First-principles data

crystal & space group & theory & result \\
\hline
LiMgP & R-3m, #166 & DFT (PBEsol) & minimum optical phonon frequency ω_min at the Γ point (imaginary modes negative) 140.9 cm-1; mean phonon thermal conductivity κ_ph at a temperature of 300 K 6.277 W/(m·K); lattice contribution to the thermal conductivity normal to the c axis at 300 K 7.164 W/(m·K); c-axis κ_lat at 300 K 4.501 W/(m·K); average lattice thermal conductivity of the isotopically pure crystal at 300 K 6.410 W/(m·K); mean electronic dielectric constant ε_∞ 6.887 \\
In2Al2P3As & R3m & GFN1-xTB (tight binding) & minimum optical phonon frequency ω_min at the Γ point (imaginary modes negative) 22.40 cm-1 \\